* Sr3CaZn2, (110) film, about 8 Å thick: PBEsol workfunction 2.79 eV
* rhenium(VI) oxide (ReO3) (P6/mmm), (10-10)-oriented surface, 15.4 Å film: PBEsol workfunction 6.47 eV [experimental value: ReO3 (Pm-3m): work function 6.75 eV (polycrystalline thin film)]
* BaZn3Ga (100) (I4mm), 4.5 Å film: r²SCAN workfunction 2.87 eV
* Pt4NiCu4, (001) slab, about 7 Å thick (on the ordered crystal's own axes): r²SCAN workfunction 5.12 eV
* CoNiAs (10-10) (P-62m), 5.2 Å film: AM05 workfunction 4.52 eV
* Ta2Mo3S10, neutral antisite Mo on the Ta sublattice (site 2 of 2) in a sheet, 30-atom cell: PBEsol (remark: doubtful: it relaxed to a cell whose proportions differ from the given one's by over 8%) workfunction 5.90 eV
* TaCo6Si6 (10-11) (P6/mmm), 7.3 Å film: HISS workfunction 5.17 eV
* Ti2Nb5Mo (100) (I4/mmm), 9.1 Å film: r2SCAN+D3(BJ)-ATM workfunction 4.59 eV
* titanium(II) chloride (TiCl2), Sc at the Ti position in a sheet, 1 in 12: r2SCAN+D3(BJ) workfunction 4.46 eV
* pyrite-type rhodium(IV) oxide (110), 6.8 Å film: PBEsol workfunction 5.57 eV
* RhNiP (P4/nmm), (100) surface, 3.5 Å film: BEEF-vdW workfunction 5.00 eV
* Ta3TiC4 (I4/mmm), (100) surface, 11.0 Å film: LDA workfunction 4.00 eV
* MgYRh4Sb2 (11-20) (R-3m), 6.7 Å film: HSE06 (remark: doubtful: the cells may differ in a second way, such as a distortion that only some of them made, so their differences needn't come from the stated change) workfunction 4.19 eV
* MgRh4Ge6 (001) (I-42m), 13.6 Å film: PBEsol workfunction 4.97 eV
* SrIrSi (P213), (001) surface, 6.4 Å film: LDA workfunction 2.96 eV
* TaIr (Pmma), (001) surface, 4.8 Å film: PBEsol workfunction 4.59 eV